DFT results

r²SCAN gives Ge7Si4C [Cm] an electronic DOS in a window of about ±0.4 eV centered on the Fermi energy of 0.065 states/eV per atom.
r²SCAN predicts that a neutral Si-on-Se antisite (site 2 of 2) in Y₄SiSe₃ [I4/mmm, tetragonal] (supercell size: 32 atoms) has an electronic DOS in a window of about ±0.4 eV centered on the Fermi energy of 0.283 states/eV per atom.
GGA-PBEsol predicts that VCrRh₁₀ [Cm, monoclinic] has an electronic DOS in a window of about ±0.4 eV centered on the Fermi energy of 1.126 states/eV per atom and an alloy formation enthalpy from the P-62m parent compounds CrRh₅ and VRh₅ of -2.020 meV/atom.
r2SCAN+SOC predicts that a neutral Mo monovacancy (site 3 of 4) in TaMo₇ [P4/mmm, tetragonal] (supercell size: 32 atoms) has an electronic DOS in a window of about ±0.4 eV centered on the Fermi energy of 0.593 states/eV per atom.
BLYP gives WC-type ZrTe an electronic DOS in a window of about ±0.4 eV centered on the Fermi energy of 0.322 states/eV per atom.
TPSS gives the neutral O interstitial in Ti₄CSb₂P [P-3m1, trigonal] (supercell size: 32 atoms) an electronic DOS in a window of about ±0.4 eV centered on the Fermi energy of 0.570 states/eV per atom.
optB88-vdW predicts that a neutral Au-on-Pd antisite (site 2 of 3) in Pd₅AuAl₆ [P2/m, monoclinic] (supercell size: 24 atoms) has an electronic DOS in a window of about ±0.4 eV centered on the Fermi energy of 0.253 states/eV per atom.
r2SCAN+SOC gives MoFeGa [P-62m] (remark: doubtful: the average over energy may be far from the value at the Fermi level itself, and can even change the other way) an electronic DOS in a window of about ±0.4 eV centered on the Fermi energy of 0.525 states/eV per atom.
GGA-PBEsol gives substitutional B on the O site in Fe₃AuO [Cmcm, orthorhombic] (substituted fraction x = 1/6) an electronic DOS in a window of about ±0.4 eV centered on the Fermi energy of 0.706 states/eV per atom, a spin polarisation of the electronic states near the Fermi level of -49.49 %, a total magnetization of the cell of 49.23 Bohr magnetons and a maximum local spin moment of 2.815 Bohr magnetons.
GGA-PBEsol predicts that Sr₂IrPt₃Al₄ [P-4m2, tetragonal] has an electronic DOS in a window of about ±0.4 eV centered on the Fermi energy of 0.459 states/eV per atom.
optB88-vdW predicts that substitutional Au on the Pd site in SrPdIn₄ [P2₁/m, monoclinic] (substituted fraction x = 1/4) has an electronic DOS in a window of about ±0.4 eV centered on the Fermi energy of 0.387 states/eV per atom.
r²SCAN predicts that substitutional Se on the Cu site in La₂Cu₂O₅ [Pbam, orthorhombic] (substituted fraction x = 1/8) has an electronic DOS in a window of about ±0.4 eV centered on the Fermi energy of 0.188 states/eV per atom.